Simulation summary

Formula	Symmetry	Case	Theory	Remark	Result
diffusion of the pair of substitutional Ti and a vacancy on Si sites along the (110) twin boundary in MnP-type NiSi	-	-	RPBE	not checked against measurements	segregation energy from the same defect in bulk NiSi (negative if bound) -1.31 eV
InP	-	Cd incorporated on the In sublattice, charge -1, atom: P with 3 In at 2.53 Å and 1 Cd at 2.55 Å, 2.5 Å from the defect	HSE06 ΔSCF on r2SCAN geometries	such values missed their lab check, which had only other elements; one k-point can split like atoms by about 0.3 eV	core-level P 2p binding-energy shift (relative to the perfect crystal) -0.53 eV
amorphous indium gallium zinc oxide with an atomic ratio of In:Ga:Zn = 1:4:1	-	O atom (neighbours Ga at 1.90 Å (which has 4 O), Zn at 1.99 Å (5 O), Ga at 2.00 Å (3 O); 2.53 Å from the defect) at an O vacancy (charge 0; the missing O was bonded to 3 Ga; nearest metals Ga at 2.2 Å, Ga at 2.3 Å, Ga at 2.3 Å, Zn at 2.8 Å and Ga at 3.1 Å), 1 eV broadening, energy scale calibrated to ZnO's measured peak	r2SCAN with half a core hole	not checked against measurements; a learned potential made the glass; includes a lasting rearrangement of the glass	peak cross-section of the O K-edge absorption (1st of 2 peaks) 1.46 Mb; peak cross-section of the O K-edge absorption (2nd of 2 peaks) 0.77 Mb
NiAl	Pm-3m	He interstitial defect, most stable site, He taken from He gas	r2SCAN+rVV10 on rescaled r2SCAN geometries	not checked against measurements	solution energy (without zero-point energy) 5.01 eV; solution energy (with zero-point energy from r2SCAN) 5.11 eV
diffusion of the Ge interstitial or interstitialcy along the Σ13 (510)[001] symmetric tilt grain boundary in diamond-cubic Si	-	charge 0	DD-PBE0	not checked against measurements	segregation energy from the same defect in bulk Si (negative if bound) -1.70 eV
oxygen vacancy near the Al2O3/Si(001) interface	-	2.3 Å into the amorphous Al2O3 from interface 2, the lower (001) face of Si against Al2O3, at a site bonded to 3 Al	hybrid DFT (HSE06)	one site in one model; one charge is only metastable; the glass itself may hold the carrier; includes a wider rearrangement of the stack; this method missed its lab check	transition level above valence band of Si (+1/0) 1.25 eV; transition level below conduction band of Si (+1/0) -0.12 eV; transition level above valence band of amorphous Al2O3 (+1/0) 4.49 eV; transition level below conduction band of amorphous Al2O3 (+1/0) 0.95 eV
reaction Co(cyclo[C(CHCH3)CHCHCHCH])(EtCp)* → Co(EtCp)* + cyclo[C(CHCH3)CHCHCHCH]* on Co(0001)	-	-	r2SCAN+rVV10//rev-vdW-DF2	the same calculation in rev-vdW-DF2 missed its lab check; its magnetic state may differ from rev-vdW-DF2's; an adsorbate's ring lies on the surface, and has nearly left its metal	activation barrier from the adsorbed reactant 0.62 eV
InGaZnO4	P2/m	Mg on Zn's site next to N on O's site, with its cations ordered, on the O site with 2 Ga + 2 Zn neighbours at a mean 2.03 Å, net spin 1 μB at charge 0 and 0 μB at charge -1	HISS	the pair isn't bound at some charges; this method missed its lab check	transition level above valence band (0/-1) 2.71 eV; transition level below conduction band (0/-1) 1.33 eV
ordered Ga0.25Al0.75P	P-43m	Mg incorporated on the Al sublattice, an ordered alloy, in the growth that favours it most, with chemical potentials relative to the elements of -1.25 eV for Mg and -1.31 eV for Al	r2SCAN with HSE06 band edges	not checked against measurements	formation energy with Fermi level at valence band top (charge +1) 2.53 eV; formation energy with Fermi level at valence band top (charge -1) 1.86 eV; formation energy with Fermi level in mid gap 0.71 eV
Q³ α-cristobalite SiO2(101) surface (4.9 SiOH nm⁻²)	-	band of the O-H stretch of weakly hydrogen-bonded OH bonded to Si (the higher in wavenumber of 2 such; one mode per cell) at the reacting site after the step O-MoOCl3* + NH3 → O-MoOCl2(NH2)* + HCl (earlier: MoOCl4 binds at O-H and loses Cl as HCl), 1.6 nm² cell	rev-vdW-DF2	the product may have lower forms	mean length of the stretching bonds 0.975 Å
gaseous PtH(CH3)2I(CO)	-	-	ωB97X-D3(BJ)	a species has a lower, rearranged form	dipole moment 4.35 D
an S vacancy with added Cl near the interface of amorphous HfO2 on monolayer WS2	-	1.5 Å into the monolayer WS2 from interface 1	r2SCAN+rVV10	one site in one model; a metastable level in HSE06; includes a wider rearrangement of the stack; its depth differs with its charge; the same calculation in HSE06 missed its lab check	transition level above valence band of monolayer WS2 (0/-1) 0.85 eV
an O vacancy near the interface of HfO2 on Ge(001)	-	0.4 Å into the amorphous HfO2 from interface 1, the upper (001) face of Ge against HfO2	TASK	one site in one model; one charge is only metastable; includes a wider rearrangement of the stack; the same calculation in HSE06 missed its lab check	transition level above valence band of Ge (0/-1) 1.05 eV
baddeleyite-type HfO2	-	pair made of La incorporated on the Hf sublattice and F incorporated on the O sublattice, in its lowest form at each charge	hybrid DFT (HSE06)	not checked against measurements	change in formation energy at a hydrostatic volume change of -1.5% (charge 0) 270 meV; change in formation energy at a hydrostatic volume change of +1.5% (charge 0) -289 meV; change in formation energy at -2% biaxial strain in the (001) plane (charge 0) 487 meV; change in formation energy at +2% biaxial strain in the (001) plane (charge 0) -540 meV; change in formation energy at -1% strain under uniaxial stress along [100] (charge 0) 93 meV; change in formation energy at +1% strain under uniaxial stress along [100] (charge 0) -105 meV
the aqueous cleavage of the Si-Ge bond of Si(GeH3)(OH)2-GeH3 (a cluster model of SiGe) by HF with HCl	-	3 further explicit waters, etchant at 1 mol/L, its parts already together, associative path	PBE0-D3(BJ)/SMD//B3LYP-D4	this method missed its lab check; in ωB97M-V/SMD it lies below a neighboring minimum, so is no barrier from that side	Gibbs energy of the second transition state relative to the separated reactants (2 H transfers, 25 °C) 58.1 kJ/mol; Gibbs energy of the fourth transition state relative to the separated reactants (2 H transfers, 25 °C) 54.8 kJ/mol
clean TiN(100) slab	-	C atom (bonded to 3 H and C; one of 4 alike) of intact adsorbed Hf(NEtMe)4, coverage 0.56 per nm²	r2SCAN ΔSCF on r2SCAN+rVV10 geometries	not checked against measurements; the hole is probably overscreened in this small cell; a charge-transfer final state, so the main line may lie higher	core-level C 1s binding-energy shift (relative to C bonded to 3 H and C in gaseous Hf(NEtMe)4, after adding the adsorbate-free surface's work function) -1.04 eV; final-state (screening) part of the C 1s shift (relative to C bonded to 3 H and C in gaseous Hf(NEtMe)4, after adding the adsorbate-free surface's work function) -1.50 eV